Computed values

crystal; space group; case; theory; remark; result
GeO₄Ti; #82; -; PBEsol; doubtful: the pseudopotential, basis or grid may have caused an error; median energy of the optical transitions 7.563 eV
Cr₃Mo₄Nb₂; #164; -; r2SCAN; -; "density 9.092 g/cm³; mean distance to the nearest neighbour 2.635 Å; lattice constant a 4.363 Å; lattice constant c 8.041 Å; mean distance from the Cr site to its first shell of neighbours 2.801 Å"
Au2CdSiTe4; I-42m; -; HSE12s; -; mean electron mass 0.05 electron masses
AgO₈S₂Y; #12; lattice parameters set to AgInS₂O₈ values; r2SCAN0; -; theoretical band gap 6.57 eV
MgMoN2; P63/mmc; +1.5% biaxial strain in the (0001) plane; optB88-vdW; -; theoretical band gap 0.51 eV
Cl₃CsGa; #221; initialized in the P1 phase; LDA; -; volume 25.3 Å³ per atom
C₈H₉NSe; #2; -; HISS; -; theoretical band gap 3.39 eV
C₁₂Zr; #225; -; LDA; -; density of states within about 0.4 eV of the Fermi level 0.453 states/eV per atom